Computed values

Q: What does r²SCAN ΔSCF on r²SCAN+rVV10 geometries give for a surface O atom (bonded to H and 2 Al; donating an H bond to O; 2.5 Å below the adsorbate-free surface's top heavy atom) beside intact adsorbed TiBr4 on amorphous Al₂O₃ with a surface OH density of 7.2 nm⁻² (coverage = 0.90/nm2) (remark: its lab check passed, but had no case like this; one small patch, and a learned potential made the glass; the surface is metastable, as it has a lower form; partly dissociated, with a bond stretched by over 18%; a bond of the surface opens)?
A: The BE(O 1s) relative to E_vac of the surface prior to adsorption (single-line experimental calibration) is 537.90 eV, the oxygen 1s core-electron binding energy shift (ΔCEBE) from the same level in the substrate is 1.87 eV, the O 1s CLS in the initial-state approximation, relative to the substrate peak is 1.39 eV and the final-state component of the O 1s CLS (referenced to the substrate line) is 0.48 eV.

Q: What does PBEsol ΔSCF on r²SCAN+rVV10 geometries give for a surface O atom (bonded to 3 Ga; 2.6 Å below the adsorbate-free surface's top heavy atom) beside intact adsorbed AlMe2Cl on amorphous InGaZnO₄ with a surface OH density of 6.9 nm⁻² (coverage = 0.86/nm2) (remark: its lab check passed, but had no case like this; one small patch, and a learned potential made the glass; the surface is metastable, as it has a lower form; a bond of the surface opens)?
A: The BE(O 1s) relative to E_vac of the surface prior to adsorption (single-line experimental calibration) is 535.10 eV and the oxygen 1s core-electron binding energy shift (ΔCEBE) from the same level in the substrate is 0.45 eV.